DFT results

DFT-PBE run on CoPdGe2 (space group P21), (100) surface, 9.5 Å film finished: DOS within ~0.2 eV of E_F = 0.728 states/eV per atom
LDA (VWN) run on 1T-CrTe2 (space group P-3m1), sheet, 4 layers finished: DOS within ~0.2 eV of E_F = 0.585 states/eV per atom, spin polarization P close to the Fermi level = 56.16 %, highest spin magnetic moment among all atomic sites = 2.612 Bohr magnetons
PW91 run on (11-20) PtCoO2 delafossite surface, 8.4 Å film finished: DOS within ~0.2 eV of E_F = 0.542 states/eV per atom
DFT-PBE run on (010) Fe2 P1 Si1 surface (space group Pmc21, orthorhombic), 11.8 Å film (remark: doubtful) finished: DOS within ~0.2 eV of E_F = 1.148 states/eV per atom
DFT (LDA) run on ordered PtGe0.5Si0.5, film with its surfaces parallel to the (100) planes, about 8 Å thick ({110} on the underlying tetragonal axes), with Ta for the outermost Ge finished: DOS within ~0.2 eV of E_F = 0.466 states/eV per atom
optB88-vdW run on 1T-TaSe2 (space group P-3m1), sheet, 3 layers finished: DOS within ~0.2 eV of E_F = 0.581 states/eV per atom
rSCAN run on (0001) hcp elemental silver surface, 14.5 Å film finished: DOS within ~0.2 eV of E_F = 0.290 states/eV per atom
rVV10 run on (110) Al1 Co2 Cu2 surface (space group Imm2, orthorhombic), 4.1 Å film finished: DOS within ~0.2 eV of E_F = 0.774 states/eV per atom, spin polarization P close to the Fermi level = -45.75 %, highest spin magnetic moment among all atomic sites = 1.588 Bohr magnetons
DFT-PBE run on (001) CrB-type nickel monoboride surface, 5.9 Å film finished: DOS within ~0.2 eV of E_F = 0.325 states/eV per atom
DFT-r2SCAN run on TaNbP2 (space group P-6m2), (11-20) surface, 8.3 Å film (remark: doubtful) finished: DOS within ~0.2 eV of E_F = 0.422 states/eV per atom
DFT-r2SCAN run on TiS2 (space group P-3m1), sheet, 3 layers (remark: doubtful) finished: DOS within ~0.2 eV of E_F = 0.080 states/eV per atom
DFT-PBEsol run on Hf3 Se5 Te1 (space group Cm, monoclinic), nanosheet, 2 layers (remark: doubtful) finished: DOS within ~0.2 eV of E_F = 0.081 states/eV per atom
DFT (LDA) run on (110) CsCl-type TiFe surface, 12.4 Å film finished: DOS within ~0.2 eV of E_F = 0.724 states/eV per atom
DFT-PBEsol run on Ni2SiGe (space group Pmc21), (010) surface, 16.9 Å film finished: DOS within ~0.2 eV of E_F = 0.438 states/eV per atom
DFT-PBE run on rock-salt aluminum arsenide (space group Fm-3m, cubic) finished: DOS within ~0.2 eV of E_F = 0.399 states/eV per atom, Fermi-surface average of v_F = 7.529 10⁵ m/s
vdW-DF-cx run on vanadyl molybdate (VMoO5) (space group P4/n, tetragonal), nanosheet, 1 layer finished: DOS within ~0.2 eV of E_F = 0.118 states/eV per atom, spin polarization P close to the Fermi level = 31.63 %, highest spin magnetic moment among all atomic sites = 0.822 Bohr magnetons